First-principles data

According to r2SCAN+rVV10, the (110) surface of cubic PbCl2 in Fm-3m, No. 225 (atoms: as cut) has a depth of the valence band maximum below the vacuum level in semilocal DFT of 6.58 eV and a semilocal electron affinity χ = E_vac − E_C of 2.83 eV.

At the r2SCAN+rVV10 level, the (111) surface of K2PdF5 in P4/mmm shows a depth of the valence band maximum below the vacuum level in semilocal DFT of 6.10 eV and a semilocal electron affinity χ = E_vac − E_C of 4.99 eV.